{"formula": "Sc2MnAgC", "sg": "P4/mmm", "case": "+2.25% shear strain between [001] and [110]", "xc": "PBEsol+DMFT", "maximum long-time d-shell magnetic moment in the paramagnetic phase [μB]": 2.536, "largest instantaneous d-shell moment m_inst [μB]": 2.963}
{"formula": "GaLaBi₂O₆", "sg": "R3, no. 146", "xc": "r2SCAN", "remark": "doubtful", "hole effective mass (harmonic mean over directions) [m0]": 2.643}
{"formula": "Al₂TeSe₂", "sg": "P1, no. 1", "case": "in the Ga₂TeSe₂ lattice", "xc": "PBEsol", "remark": "doubtful", "hole effective mass (harmonic mean over directions) [m0]": 0.455}
{"formula": "Ir₈Fe₃", "sg": "C2/m, no. 12", "case": "[001], [010] shear strain component = +2.25%", "xc": "HSE06", "mean density of states in a window of roughly ±0.4 eV centred on EF [states/eV per atom]": 0.483, "spin polarisation near the Fermi level [%]": 5.07, "largest on-site spin moment [μB]": 3.515}
{"formula": "C3H7NO2", "sg": "P-1", "case": "at 2 GPa", "xc": "r2SCAN+D3(BJ)", "remark": "doubtful: two programs disagree under rVV10", "electron effective mass m* [m0]": 2.87}
{"formula": "HgPb₂S₂Cl₂", "sg": "C2/m, no. 12", "case": "(001) plane strained biaxially by +3%, remaining dimensions unchanged", "xc": "PBEsol", "calculated Eg^dir [eV]": 2.078}
{"formula": "SnZrPb₂O₆", "sg": "Pmm2, no. 25", "case": "biaxial ε∥ = +2%, (001) plane", "xc": "PBEsol", "electron effective mass m* [m0]": 0.36}
{"formula": "Ta₂NiBr₁₂", "sg": "P1̄, no. 2", "xc": "MS-PBEl", "remark": "doubtful: it includes the strain energy of another functional's geometry", "formation energy from the elements [eV atom⁻¹]": -0.73}
{"formula": "R-niobium pentoxide", "sg": "C2/m, no. 12", "case": "biaxial ε∥ = -1%, (010) plane", "lab value": "Nb2O5 (α): electron mass = 4 m_e (oxygen-deficient, n-type, Seebeck effect)", "xc": "HSE06", "electron effective mass m* [m0]": 0.60}
{"formula": "AlBNSb", "sg": "P3m1", "xc": "rev-vdW-DF2", "mean density of states in a window of roughly ±0.4 eV centred on EF [states/eV per atom]": 0.158}
{"formula": "diiron silicide", "sg": "P3̄m1, no. 164", "case": "uniaxial strain ∥ [0001]: -1.6%", "xc": "HSE12", "mean density of states in a window of roughly ±0.2 eV centred on EF [states/eV per atom]": 0.311, "spin polarisation near the Fermi level [%]": -30.95, "largest on-site spin moment [μB]": 3.053}
{"formula": "Ti2WPt3", "sg": "P3m1", "case": "at 6 GPa", "xc": "r2SCAN-L", "spin polarisation near the Fermi level [%]": -0.95, "largest on-site spin moment [μB]": 0.422}
{"formula": "SnAl₂GaPtSc₃Ge", "sg": "Ima2, no. 46", "xc": "r2SCAN", "ρ [g cm⁻³]": 6.432, "⟨dNN⟩ [Å]": 2.677, "unit cell dimension a [Å]": 8.231, "lattice parameter b [Å]": 11.82, "length of lattice vector c [Å]": 6.846, "avg. NN distance at the Pt site (9 neighbors) [Å]": 2.669}
{"formula": "KLiZnTe2", "sg": "I-4m2", "xc": "LDA", "frequency of the lowest Γ-point optical mode (negative values denote imaginary frequencies) [cm⁻¹]": 73.20}
{"formula": "Sn₂Co₂Ca", "sg": "I4/mmm, no. 139", "xc": "PBEsol", "K0 [GPa]": 87}
{"formula": "scheelite-type scandium vanadate", "xc": "r2SCAN", "remark": "doubtful", "electron effective mass m* [m0]": 3.55}
{"formula": "Li2Ta2SeTe3", "sg": "P3m1", "xc": "TASK", "remark": "doubtful", "hole effective mass (harmonic mean over directions) [m0]": 0.413}
{"formula": "SrMnSb2", "sg": "P4/nmm", "case": "+1.5% biaxial strain in the (001) plane", "xc": "HISS", "total magnetic moment per atom [Bohr magnetons per atom]": 0.00}
{"formula": "Pd₂NiTi₃Ge₂Si", "sg": "Amm2, no. 38", "xc": "LDA", "formation energy from the elements [eV atom⁻¹]": -0.81}
{"formula": "Ta2O5", "sg": "C2/m", "case": "at 6 GPa", "xc": "HSE06+BSE", "median optical transition energy [eV]": 7.075}
{"formula": "Ga₃CuSc₂", "sg": "P3m1, no. 156", "xc": "PBEsol", "frequency of the lowest Γ-point optical mode (negative values denote imaginary frequencies) [cm⁻¹]": 120.2}
{"formula": "C₅FeSe₅", "sg": "C2/c, no. 15", "case": "biaxial ε∥ = +2%, (100) plane", "xc": "r2SCAN+rVV10", "hole effective mass (harmonic mean over directions) [m0]": 1.199}
{"formula": "C₁₀H₁₄N₄NiO₁₀", "sg": "P1̄, no. 2", "case": "at a pressure of 2 GPa", "xc": "HSEsol", "remark": "doubtful", "hole effective mass (harmonic mean over directions) [m0]": 4.133}
{"formula": "C16H22Br6F2Sb2Sn", "sg": "P-1", "xc": "r2SCAN+D3(BJ)", "electron effective mass m* [m0]": 2.17}